At the transition-state theory on HSE06-D3(BJ)//r2SCAN+rVV10 (no better than guessing on published processes) level, the initial uptake of bis(ethylcyclopentadienyl)ruthenium after the inhibitor acetylacetone (enol) (100 Pa; a layer with a one-molecule gap in each cell wherever it stays) on wurtzite CoO(0001) with 5.7 bridging OH per nm² (a model of cobalt's native oxide) versus methylated amorphous SiO2 (a model of SiOCH), with 2.8 Si-CH3 and 1.4 OH per nm² (precursor at 10 Pa) (remark: r2SCAN+rVV10 missed its lab check on sticking probabilities; first steps on ideal surfaces, not a film's selectivity; one patch of a glass that a learned potential made; the limits are for a further step that takes 1 s or no time; the slab may have a lower form; this approach missed its lab check on selectivity; uptake on SiOCH may be too high; uptake on oxidised Co is rough) shows a lower limit of log10 of the uptake rate on oxidised Co over that on SiOCH at 150 °C of 4.7 and a log10 of the oxidized-Co/SiOCH uptake rate ratio, upper limit, at 150 °C of 8.1. According to LAK + defect scattering theory, a W vacancy in hexagonal Al5W [P6_322] (remark: not checked against measurements; only the initial slope, as a whole at.% may add far less) has an orientationally averaged specific residual resistivity (dilute limit) of 103 μΩ cm per at.%. At the ωB97M-V//r2SCAN+rVV10 level, MeSH adsorbed on α-cristobalite SiO2(101) with 4.9 single silanols per nm² (coverage 0.61 per nm², intact) (remark: the same calculation in r2SCAN+rVV10 missed its lab check) shows an adsorbate binding energy E_b (more negative = stronger binding) of -0.51 eV. According to PBE0-D3(BJ)//ωB97X-D3(BJ), the gas-phase dissociative electron attachment e⁻ + TiCl2(NH2)2 → TiCl(NH2)2⁻ + Cl (remark: not checked against measurements; a ground state's spin is unsure) has a thermochemical threshold E_th(0 K) of 3.67 eV. At the transition-state theory on optB88-vdW//r2SCAN+rVV10 (no better than guessing on published processes) level, the initial uptake of bis(tert-butylimido)bis(dimethylamido)molybdenum after the inhibitor acetic acid (100 Pa; a layer with a one-molecule gap in each cell wherever it stays) on uncovered Mo(110) vs. NH2/NH-terminated amorphous Si3N4 (4.3 and 4.3 per nm² respectively) (under 10 Pa of precursor) (remark: r2SCAN+rVV10 missed its lab check on sticking probabilities; first steps on ideal surfaces, not a film's selectivity; one patch of a glass that a learned potential made; the limits are for a further step that takes 1 s or no time; the slab has a lower form; this approach missed its lab check on selectivity; uptake on Si3N4 is rough) shows a lower limit of the common logarithm of the Mo(110)-to-Si3N4 uptake-rate ratio at 150 °C of 0.8 and an upper bound on log10 of the uptake-rate ratio, Mo(110) to Si3N4, at 150 °C of 16.1. According to r2SCAN+rVV10, the etch step *MgBr + HBr(g) → *MgBr-Br + H (on 1 O) (HBr splitting its H-Br bond; once the site has reacted with 1 HBr) on (100) face of MgO with no preadsorbed species (supercell cross-section 1.41 nm²) has a change in zero-point energy from the adsorbed reactant to the transition state of -0.01 eV, a ZPE correction to the transition-state energy relative to the separated reactants of 0.01 eV and a zero-point vibrational energy (ZPVE) correction to the pre-reaction adsorption energy of 0.02 eV. At the r2SCAN-D4/SMD//B3LYP-D4 level, OH⁻-mediated Si–N bond breaking in the Si(NH2)(OH)2-NH2 cluster model of silicon nitride in water (plus 3 explicit H2O, etchant conc. 1 M, proceeding associatively) (remark: this method missed its lab check) shows a free energy of the pre-reaction complex with respect to the isolated reactants at 25 °C of -3.7 kJ/mol, an activation free energy ΔG‡ from the isolated reactants to TS1 at 25 °C (H transfer with formation of the Si-O bond) of 44.8 kJ/mol, a relative Gibbs energy of intermediate 1 (adduct, 25 °C, separated reactants = 0) of 20.7 kJ/mol, a ΔG of TS2 vs. separated reactants (H transfer, 25 °C) of 25.7 kJ/mol, a Gibbs free energy of the second intermediate (adduct) relative to the separated reactants at 25 °C of 3.6 kJ/mol and a free energy of the third activated complex (H transfer) relative to the sum of the individual reactant free energies at 25 °C of 8.4 kJ/mol. According to ωB97M-V, the gas-phase reaction CrO2Et2 → CrO2HEt + C2H4 has an absolute wavenumber of the transition state's imaginary normal mode of 82 1/cm, a d(C-H) of the breaking bond in the transition state of 2.182 Å, a d(Cr-C) of the breaking bond in the transition state of 2.688 Å and a Cr-H distance of the forming bond at the TS of 1.553 Å. At the PBEsol on r2SCAN geometries level, the Al recoil in hexagonal AlN [P6_3mc] (wurtzite structure, bonded to 4 N, 192-atom cell at 0 K, kicked along [-0.7 1 -0.3 0.12], 50° from pointing at a bonded neighbour, on a line that passes 0.8 Å from the Al atom 3.0 Å ahead, one trajectory after a recoil of 39.1 eV) (remark: not checked against measurements) shows a stored energy E_stored of the displacement damage after structural relaxation of 11.10 eV. At the CCSD(T)//ωB97X-D3(BJ) level, the gas-phase reaction e + RhOI2 → RhI2 + O⁺ + 2e (remark: not checked against measurements; some of this molecule's thresholds have a large triples correction; a ground state's spin is unsure) shows a thermochemical threshold E_th(0 K) of 17.41 eV. According to RPBE on rescaled r2SCAN geometries, the interstitial-interstitial H–N complex in cubic Ta [Im-3m] (108-site supercell, pair separation 3.22 Å, 1 common host neighbor, H coordinated by 4 Ta and N by 6 Ta) (remark: not checked against measurements) has an E_b (positive if bound) of -0.146 eV. According to r2SCAN meta-GGA, Si at the Hf position complexed with Ti at the Hf position in monoclinic HfO2 (charge 0, C1 symmetry, local vibrational mode: the 2nd highest of 2, mainly a stretch of O-Si) (remark: its lab check passed, but had no case like this; may lie within the host's longitudinal optical band) has a ²⁸Si→³⁰Si isotope shift of the harmonic frequency for the defect's Si atom of -7.3 1/cm and a ¹⁶O → ¹⁸O isotope shift of the harmonic frequency for an O atom 1.66 Å from the defect Si atom of -23.3 1/cm. According to ωB97M-V//r2SCAN+rVV10, acetylacetone (enol) adsorbed on bare α-Al2O3(0001) (0.73 intact molecules per nm²) (remark: at best metastable, as a reacted form is lower in r2SCAN+rVV10) has an adsorbate binding energy E_b (more negative = stronger binding) of -2.17 eV. According to rev-vdW-DF2, the reaction AlCpI2* → AlI2* + (Cp)* on Al/Sc-terminated Al3Sc(111) (remark: this method missed its lab check) has an activation barrier relative to the adsorbed reactant of 0.24 eV and an energy of the activated complex relative to the reactant in the gas phase of -2.22 eV. According to optB86b-vdW, an antiparallel bilayer of HfSe2 on ZrSe2 in AbC BaC stacking (sites lettered from the bottom, anions in capitals, strained to a common lattice) (remark: not checked against measurements; sensitive to the choice of valence shells) has a relative energy ΔE (reference: AbC AcB stacking) of 2.71 meV per unit cell and an interlayer spacing d (between the facing atomic planes) of 3.102 Å. At the harmonic transition-state theory on optB88-vdW//rev-vdW-DF2 level, the reaction Ta(HBr)(NH2)* → Ta(NH2)* + HBr* on N-terminated ε-TaN(10-11) (remark: the same calculation in rev-vdW-DF2 missed its lab check on barriers) shows a log10(k_f/s⁻¹) at 200 °C of 8.1, a log10(k_f/s⁻¹) at 300 °C of 9.0, a log10(k_f/s⁻¹) at 400 °C of 9.7 and a log10 of the backward rate constant in site⁻¹ s⁻¹ at 300 °C and unit coverages of 7.9.